Computed values

Sr-Pt-In compound Sr3Pt7In2 in No. 166 | r²SCAN | R at λ = 450 nm 55 % | R at λ = 550 nm 60 % | R at λ = 633 nm 60 % | R at λ = 650 nm 61 %
ytterbium iron germanide (YbFeGe) in No. 12 | r²SCAN | compression modulus 52 GPa
AgPb2BrCl4 in No. 12 | r2SCAN+rVV10 | m*_DOS (electrons) 1.0 mₑ | effective DOS Nc (T = 300 K) 2.6e+19 cm^-3 | energy offset of the second conduction band from the first 0.24 eV | hole mass 1.8 mₑ | DOS effective mass m*_DOS (holes) 5.7 mₑ | valence band effective density of states Nv at 300 K 3.4e+20 cm^-3
ordered Cd0.8Zn0.2F2 in No. 166 | r2SCAN + SOC | magnitude of the valence-band spin splitting 0.00 meV | linear-in-k valence-band spin-splitting parameter 0.00 eV Å | magnitude of the conduction-band spin splitting 0.00 meV | coefficient α of the linear-in-k spin splitting in the conduction band 0.00 eV Å
C4H7ONICl in P-1 | r2SCAN+rVV10 | mean atoms-in-molecules (AIM) charge on C 0.52 e | mean atoms-in-molecules (AIM) charge on H 0.07 e | mean atoms-in-molecules (AIM) charge on O -1.19 e | mean atoms-in-molecules (AIM) charge on N -1.29 e | mean atoms-in-molecules (AIM) charge on I 0.40 e | mean atoms-in-molecules (AIM) charge on Cl -0.49 e
three-layer Aurivillius La2Bi2Ti3O12 | r²SCAN | average QTAIM atomic volume of La 17.2 Å3 | average QTAIM atomic volume of Bi 18.7 Å3 | average QTAIM atomic volume of Ti 6.8 Å3 | average QTAIM atomic volume of O 12.4 Å3
Eu-Pd-Cd compound EuPdCd in No. 62 | r²SCAN | absorption cross section per unit volume of a small sphere in water from 400 to 700 nm 24 μm²/μm³ | absorption cross section per unit volume of a small sphere in water from 700 to 1350 nm 6.1 μm²/μm³
lanthanum manganese iron sulfide (La3MnFeS7) in No. 173 | r²SCAN | electron occupation of the 5d subshell per lanthanum atom 1.7 | electron occupation of the 4f subshell per lanthanum atom 0.2 | centroid of the occupied La 4f PDOS (E_VBM = 0) -1.77 eV | electron occupation of the 3d subshell per manganese atom 5.3 | centroid of the occupied Mn 3d PDOS (E_VBM = 0) -2.60 eV | electron occupation of the 3d subshell per iron atom 6.2
Cs2BaPbSb2 in Pmc21 | r2SCAN+rVV10 | ΔHf -0.77 eV atom⁻¹
In-Bi compound In7Bi in No. 139 | r²SCAN | mean atoms-in-molecules (AIM) charge on In 0.04 e | mean atoms-in-molecules (AIM) charge on Bi -0.25 e
Pd2SbTe2 in P63/mmc | r2SCAN+rVV10 (remark: metallic, and in good metals electrons carry most of the heat) | bulk-to-shear modulus ratio 2.45 | longitudinal sound velocity 3.55 km s⁻¹ | transverse sound velocity 1.82 km s⁻¹ | average elastic wave velocity vm 2.04 km s⁻¹ | Debye temp. 214 K | minimum lattice thermal conductivity 0.50 W/(m K)
TlAuSnS3 in P21/m | r2SCAN+rVV10 | mean atomic volume 25.4 Å³ per atom
C26H18Cl2N2Pd in No. 2 | r2SCAN+rVV10 | electron occupation of the 2p subshell per nitrogen atom 3.5 | centroid of the occupied N 2p PDOS (E_VBM = 0) -5.33 eV | electron occupation of the 1s subshell per hydrogen atom 0.7 | centroid of the occupied H 1s PDOS (E_VBM = 0) -5.96 eV | electron occupation of the 4d subshell per palladium atom 8.7 | centroid of the occupied Pd 4d PDOS (E_VBM = 0) -1.68 eV
Y-Pd-Al compound YPd9Al2 in No. 123 | r²SCAN | shear modulus 50.6 GPa | Young's modulus E 138 GPa | transverse contraction ratio 0.36 | D_calc 9.88 g/cc | hydrostatic bulk modulus 162 GPa | universal anisotropy 1.6
LaZn2AsN in No. 63 | r²SCAN | interband part of Im ε(ω) at a photon energy of 3 eV 9.6 | interband part of Im ε(ω) at a photon energy of 5 eV 9.1
La-Ni-Al compound La12Ni5Al in No. 71 | r²SCAN | ħω_p 2.03 eV | root-mean-square Fermi velocity 2.31 ×10⁵ m/s | product of resistivity and mean free path 29.5 ×10⁻¹⁶ Ω m² | lowest free-carrier plasma energy 1.97 eV | max. plasma freq. 2.11 eV | ρλ product along the best axis 26.9 ×10⁻¹⁶ Ω m²
NiPt6Zn5 in Immm | r²SCAN | shear modulus 71.6 GPa | Young's modulus E 192 GPa | transverse contraction ratio 0.34 | D_calc 15.4 g/cc | hydrostatic bulk modulus 198 GPa | universal anisotropy 0.92
molybdenum sesquisulfide (Mo2S3) in No. 11 | r²SCAN | bulk-to-shear modulus ratio 1.60 | longitudinal sound velocity 5.79 km s⁻¹ | transverse sound velocity 3.38 km s⁻¹ | average elastic wave velocity vm 3.75 km s⁻¹ | Debye temp. 436 K | minimum lattice thermal conductivity 1.1 W/(m K)
Tl2PbAuBr6 in P-1 | r2SCAN+rVV10 | magnetization M 0.00 μB per atom
InCr(BO3)2 in No. 148 | r2SCAN + SOC | MCA constant -0.060 MJ/m³ | MCA energy -0.036 meV per magnetic atom | spin-only magnetisation 0.37 T
francium lithium lead sulfide (FrLiPbS2) in No. 12 | r2SCAN+rVV10 | average QTAIM atomic volume of Fr 43.4 Å3 | average QTAIM atomic volume of Li 3.6 Å3 | average QTAIM atomic volume of Pb 32.2 Å3 | average QTAIM atomic volume of S 36.3 Å3
Ca-Mg-In compound CaMg3In2 in No. 12 | r²SCAN | interband part of Im ε(ω) at a photon energy of 3 eV 10 | interband part of Im ε(ω) at a photon energy of 5 eV 2.5
calcium iron plutonium oxide (CaFePuO6) in No. 163 | r2SCAN+U | mean atomic volume 13.5 Å³ per atom
Ta-Ru-Pd-Sn compound Ta2RuPdSn2 in No. 122 | r²SCAN | effective mass of holes in the a–b plane 1.1 mₑ | hole effective mass along c 3.3 mₑ